Compound; System; Method; Remark; Result
amorphous phase of In-Ga-Zn-O with 2:3:1 cation stoichiometry; "O atom (bonded to 1 In, 2 Ga and 1 Zn; 2.41 Å from the defect) at an O vacancy holding two H (charge 0; as two H on metals; the missing O was bonded to 1 In and 2 Ga; nearest metals Ga at 1.8 Å, In at 2.2 Å, Ga at 2.4 Å, Ga at 3.4 Å and Ga at 3.8 Å)"; LAK on r2SCAN geometries; "such values missed their lab check; a learned potential made the glass"; nuclear quadrupole coupling constant C_Q of ¹⁷O -1.86 MHz
amorphous ternary oxide containing gallium and zinc in a mole ratio of 1 to 5; "O atom (bonded to 3 Ga; 3.57 Å from the defect) at an O vacancy holding one H (charge -1; as H on metal; the missing O was bonded to 1 Ga and 3 Zn; nearest metals Ga at 1.6 Å, Zn at 1.8 Å, Zn at 2.1 Å, Zn at 2.7 Å and Ga at 3.2 Å)"; HSE06 on r2SCAN geometries; "such values missed their lab check; a learned potential made the glass; metals trap two of the electrons, and in HSE06 such forms are almost never as stable as charge +1"; nuclear quadrupole coupling constant C_Q of ¹⁷O 4.71 MHz
amorphous ternary oxide containing indium and gallium in a mole ratio of 1 to 1; "O atom (of a hydroxyl; neighbours In at 2.16 Å (which has 6 O), In at 2.19 Å (6 O), In at 2.40 Å (4 O); H at 0.970 Å; 0.97 Å from the defect) at interstitial H (charge -1; as a hydroxyl; nearest metals In at 2.5 Å, In at 2.5 Å, In at 2.6 Å, In at 2.8 Å and Ga at 3.0 Å)"; r²SCAN; "such values missed their lab check; a learned potential made the glass; metals trap two of the electrons, and in HSE06 such forms are almost never as stable as charge +1; includes a lasting rearrangement of the glass"; "nuclear quadrupole coupling constant C_Q of ¹⁷O -5.99 MHz; ηQ 0.22"
amorphous In-Ga-Zn oxide (In:Ga:Zn = 1:2:1); "O atom (neighbours Ga at 1.80 Å (which has 5 O), In at 2.13 Å (5 O), In at 2.25 Å (4 O); 3.41 Å from the defect) at an O vacancy with one H 3.9 Å away (charge -1; as H on metal; the missing O was bonded to 2 Ga and 1 Zn; the metals nearest to the vacant site are Ga at 1.3 Å, Ga at 2.1 Å, In at 2.1 Å, Ga at 3.3 Å and Ga at 3.4 Å)"; HSE06 on r2SCAN geometries; "such values missed their lab check; a learned potential made the glass; metals trap two of the electrons, and in HSE06 such forms are almost never as stable as charge +1"; "nuclear quadrupole coupling constant C_Q of ¹⁷O 3.80 MHz; ηQ 0.65"
amorphous ternary oxide containing gallium and zinc in a mole ratio of 2 to 1; "O atom (bonded to 3 Ga; 3.33 Å from the defect) at interstitial H (charge +1; as a hydroxyl; nearest metals Ga at 2.4 Å, Zn at 2.5 Å, Ga at 2.6 Å, Ga at 3.0 Å and Ga at 3.1 Å)"; r²SCAN; "such values missed their lab check; a learned potential made the glass"; "nuclear quadrupole coupling constant C_Q of ¹⁷O 6.06 MHz; ηQ 0.51"
amorphous In-Ga-Zn oxide (In:Ga:Zn = 1:1:2); "O atom (bonded to 1 Ga and 3 Zn; 3.14 Å from the defect) at interstitial H (charge -1; as a hydroxyl; nearest metals Zn at 2.4 Å, Zn at 2.5 Å, Zn at 2.5 Å, Ga at 2.5 Å and Zn at 2.9 Å)"; LAK on r2SCAN geometries; "such values missed their lab check; a learned potential made the glass; it may ionize in a larger cell; metals trap two of the electrons, and in HSE06 such forms are almost never as stable as charge +1"; nuclear quadrupole coupling constant C_Q of ¹⁷O 1.97 MHz
amorphous phase of In-Ga-Zn-O with 2:1:2 cation stoichiometry; "O atom (bonded to 3 In and 1 Zn; 2.73 Å from the defect) at an O vacancy holding one H (charge +1; as H on metal; the missing O was bonded to 2 In and 1 Zn; nearest metals In at 2.0 Å, Zn at 2.1 Å, In at 2.1 Å, Zn at 2.9 Å and Ga at 3.6 Å)"; LAK on r2SCAN geometries; "such values missed their lab check; a learned potential made the glass"; nuclear quadrupole coupling constant C_Q of ¹⁷O -1.65 MHz
amorphous In-Zn oxide (In:Zn = 2:1); "O atom (bonded to 2 In and 2 Zn; 2.90 Å from the defect) at interstitial H (charge +1; as a hydroxyl; nearest metals In at 2.7 Å, In at 2.8 Å, Zn at 2.8 Å, In at 2.9 Å and In at 3.1 Å)"; LAK on r2SCAN geometries; "such values missed their lab check; a learned potential made the glass"; nuclear quadrupole coupling constant C_Q of ¹⁷O 2.18 MHz